Calculations on NbCr$_2$C$_2$ (space group R-3m) (under uniaxial strain of -0.75% in the [1-100] direction) with SevenNet-l3i5 (machine-learned potential) yield an elastic strain energy of 0.368 meV/atom and a longitudinal stress in uniaxial tension (+) or compression (−) of -1.499 GPa. Calculations on Pd5SnSe2 (space group I4/mmm) (+3% biaxial strain in the (001) plane) with r²SCAN+D3(BJ)-ATM (remark: doubtful) yield an elastic strain energy of 8.897 meV/atom. Calculations on Ca$_3$SeC$_3$ (space group P-6m2) ((0001) plane strained biaxially by +1%) with DFT (r2SCAN) yield an elastic strain energy of 1.888 meV/atom and a half-trace of the in-plane stress tensor (compression negative) of 1.658 GPa. With MACE-MPA-0 (machine-learned potential), we obtain for WPtCd (space group P4/nmm) ((001) plane strained biaxially by -3%) an elastic strain energy of 31.73 meV/atom and a half-trace of the in-plane stress tensor (compression negative) of -10.61 GPa. Calculations on CaPd$_2$AsP$_3$ (space group Imm2) ((001) plane strained biaxially by -1.2%) with hybrid DFT (HSE06) yield an elastic strain energy of 3.867 meV/atom and a half-trace of the in-plane stress tensor (compression negative) of -2.619 GPa. Calculations on Zn2Si2PAs3 (space group C2) (+1% biaxial strain in the (001) plane) with DFT (r2SCAN) yield an elastic strain energy of 2.058 meV/atom and a half-trace of the in-plane stress tensor (compression negative) of 1.566 GPa. Calculations on chalcopyrite silver indium disulfide (space group I-42d) (under uniaxial strain of +2% in the [100] direction) with DFT (r2SCAN) yield an elastic strain energy of 0.773 meV/atom and a longitudinal stress in uniaxial tension (+) or compression (−) of 0.518 GPa. With rigid-ion Morse (force field), we obtain for spinel magnesium orthogermanate (+2% biaxial (001) strain at constant perpendicular cell length) an elastic strain energy of 9.249 meV/atom and a half-trace of the in-plane stress tensor (compression negative) of 6.748 GPa. Calculations on LaPbSbO$_6$ (space group P312) (+2% biaxial (11-20) strain at constant perpendicular cell length) with DFT (r2SCAN) yield an elastic strain energy of 9.826 meV/atom and a half-trace of the in-plane stress tensor (compression negative) of 5.040 GPa. With DFT-PBEsol, we obtain for LaTaO4 (space group Cmc21) (-2.4% biaxial strain in the (010) plane) an elastic strain energy of 19.65 meV/atom and a half-trace of the in-plane stress tensor (compression negative) of -9.963 GPa. With SG4, we obtain for TiIrCoGe (space group I-4m2) (under uniaxial strain of -1% in the [001] direction) an elastic strain energy of 1.112 meV/atom and a longitudinal stress in uniaxial tension (+) or compression (−) of -2.636 GPa. Calculations on HfSnS$_4$ (space group P3m1) ((0001) plane strained biaxially by -1.5%) with r²SCAN+D3(BJ) yield an elastic strain energy of 5.906 meV/atom and a half-trace of the in-plane stress tensor (compression negative) of -2.752 GPa.